Computed values

When silicon (111) surface, initially bare with a (2×2) adatom and rest-atom structure, with 10.4 × 10¹⁴ I atoms/cm² adsorbed (in-plane supercell area: 1.53 nm2) is calculated with r²SCAN+rVV10 (remark: a rebuilt layer, which a real surface needn't reach; from a provisional projection), the mean ICOHP of the intact Si–Si back bonds before modification, for surface Si bonded to 1 I of the added atoms is -5.18 eV and the ICOHP_avg,after of retained Si–Si back bonds for surface Si coordinated by 1 added I is -5.51 eV. When an O atom (bonded to 1 In, 2 Ga and 1 Zn; 2.88 Å from the defect) at an O vacancy (charge +2; the missing O was bonded to 1 In, 1 Ga and 1 Zn; nearest metals Zn at 2.2 Å, In at 2.4 Å, Ga at 2.7 Å, Ga at 3.2 Å and Ga at 3.8 Å) in amorphous phase of In-Ga-Zn-O with 1:4:1 cation stoichiometry is calculated with HSE06 on r²SCAN geometries (remark: such values missed their lab check; a learned potential made the glass), the ¹⁷O C_Q is 3.77 MHz.